Simulation summary

formula; theory; remark; log10 of the high-pressure rate constant in s⁻¹ (200 °C); log10 of the high-pressure rate constant in s⁻¹ (300 °C); log10 of the high-pressure rate constant in s⁻¹ (400 °C)
gas-phase reaction GaH2(SMe) → GaH + MeSH; transition-state theory on ωB97M-V//PBE0-D3(BJ); not checked against measurements; -12.1; -7.6; -4.5
the gas-phase reaction AlH2(SiMe3) → AlH + SiHMe3; transition-state theory on PBE0-D3(BJ); not checked against measurements; -4.6; -1.6; 0.5
gas-phase reaction BiH2(vinyl) → BiH + C2H4; transition-state theory on PBE0-D3(BJ); "not checked against measurements; the products need a change of spin"; 1.0; 3.1; 4.7
gas-phase reaction WHF4 → WF3 + HF; transition-state theory on CCSD(T)//PBE0-D3(BJ); "not checked against measurements; the products need a change of spin"; -7.7; -4.0; -1.4